{"compound": "Ti3Ta3C4Si2", "space_group": "P3m1", "method": "PET-OMAD-S (machine-learned potential)", "shear modulus (Hill average) [GPa]": 121.1, "Young's modulus (Hill average) [GPa]": 303.4, "elastic constant C11 [GPa]": 327.7, "elastic constant C12 [GPa]": 115.4, "elastic constant C13 [GPa]": 156.9, "elastic constant C33 [GPa]": 330.0}
{"compound": "BaGe₂LaSi₂", "space_group": "P3̄m1", "method": "GGA-PBEsol", "resistivity at 300 K [μΩ cm]": 43.3}